crystal  space group  system  lab value  theory  remark  conduction-band effective mass [m₀]
ordered Cd0.5Zn0.5S  P-3m1, No. 164  -  -  r2SCAN+rVV10  -  0.25
cubic PbHfO3  -  -  -  PBE  -  0.28
Li2NiH4  I4/mmm, No. 139  -  -  PBEsol  -  0.41
GeSi15  Amm2  +1.5% biaxial strain in the (010) plane, other dimensions held  -  optB88-vdW  doubtful  0.28
willemite-II Si3N4  I-43d  -1% biaxial strain in the (111) plane  Si3N4 (amorphous): electron mass 0.5 m_e (film, approximate value)  GFN1-xTB (tight binding)  -  0.67
ordered Ge0.5Si0.5O2  P21, No. 4  4 GPa  -  PBEsol  -  0.51
ScInN2  Pm  -  -  PBEsol  -  0.36
Lu2ScAlO6  P4/mmm  -  -  PBE  -  0.48
PbVO3  P4mm  +0.75% biaxial strain in the (001) plane  -  PBEsol  doubtful: the gap is so narrow that the bands may be inverted  3.46
Mg3Zn4O7  Imm2  +2.25% shear strain between [010] and [100]  -  PBEsol  -  0.25
PbCdS2  P3m1, No. 156  -  -  PBEsol  -  0.39
Li4SrSe2I2  P4/mmm, No. 123  -2% [110] uniaxial strain  -  PBE  -  0.54
In5AlP6  Cm  -  -  PBEsol  -  0.08
ordered Sn0.125Si0.875C  P3m1, No. 156  biaxial ε∥ = -2.4%, (0001) plane  -  r2SCAN  -  0.39
Li3InAs2Mo2O14  P-1, No. 2  -  -  PBE  -  3.18
Ga2PAs  Pm  +1.2% biaxial strain in the (010) plane  -  GLLB-SC  doubtful  0.19
ordered Na0.5Li0.5S  P3m1, No. 156  biaxial ε∥ = +0.75%, (0001) plane  -  PBE+D3(BJ)  doubtful: the differences between the cells may be largely numerical noise or rounding  0.56
Na2GeO3  Cmc21, No. 36  10 GPa  -  PBEsol  -  0.42
Li2BiNbO6  R-3, No. 148  -  -  r2SCAN  -  0.63
ordered AlSe0.75S0.25  P3m1, No. 156  -  -  PBE+D3(BJ)  -  0.48
HfTi2SiO8  Pmm2  -  -  PW91  -  0.81
SnSiO4  P2  +2% uniaxial strain along [010], other dimensions held  -  mBJ  -  0.67
ordered Mg0.5Zn0.5O  P3m1, No. 156  biaxial ε∥ = +3%, (0001) plane  -  PBEsol  -  0.23
ZrBr4  P2/c, No. 13  (001) in-plane biaxial strain of +3%, no out-of-plane cell relaxation  -  LDA  -  2.37
SnGeSiN4  Pm, No. 6  -  -  PBE+D3(BJ)  -  0.30
GaAl3AsSb3  Cm, No. 8  biaxial ε∥ = +2%, (100) plane  -  GLLB-SC  -  0.08
NaLaSn2O6  I-42m, No. 121  -  -  rev-vdW-DF2  -  0.30
tetragonal PbTiO3  -  -  -  AM05  doubtful  0.71
Li4NCl  R-3m, No. 166  biaxial ε∥ = -2%, (0001) plane  -  GLLB-SC  -  0.48
SrMgS2  P4/mmm, No. 123  at the lattice parameters of SrMgSe2  -  PBEsol  -  0.17
Al3Si6N11  P4bm, No. 100  -  -  PBE+rVV10L  doubtful  0.38
Zn3S2Se  P3m1  +3% biaxial strain in the (0001) plane  -  PBE  -  0.13